Calculated properties

Formula, Symmetry, Functional, Result
V6CrGa, Amm2, r2SCAN, Ga 4p electron count per atom (filled states) 2.8; mean energy of the filled gallium 4p states measured from the Fermi level -2.96 eV
Li2Cr3PaN6, C2/m, r2SCAN, Cr 3d electron count per atom (filled states) 4.3; mean energy of the filled chromium 3d states measured from the Fermi level -2.63 eV; Pa 6d electron count per atom (filled states) 2.0; mean energy of the filled protactinium 6d states measured from the Fermi level -4.14 eV; Pa 5f electron count per atom (filled states) 1.7; mean energy of the filled protactinium 5f states measured from the Fermi level -2.26 eV